Computed values

LaRu2GeSi (#107) was studied in PBEsol, where its DOS within ~0.4 eV of E_F equals 0.503 states/eV per atom.